Computed values

Crystal; Theory; Remark; Electron barrier [eV]; Hole barrier [eV]
Ti5Si3 on Cd2SeTe(001); r2SCAN with HSE06 band edges; "this method failed a lab check: a barrier's change between two contacts on one III–V crystal; this method failed a lab check: a barrier's change between two nitrides or other such compounds on Si or Ge"; -0.145; 1.24